First-principles data

1. Cs₂RbKCd₄P₄ (space group C2/m): r2SCAN meta-GGA mean electron effective mass 0.08 m_e
2. Y₂Ga₄ScAlN₈ (space group Amm2): WC mean electron effective mass 0.23 m_e